DFT results

HSE06 predicts that ZnMn2WN4 (space group I-42m) has a formation energy of -0.5 eV/atom. HSE06 gives Pt<sub>2</sub>IrTeSe<sub>5</sub> (space group Pm) a computed band gap of 0.5 eV.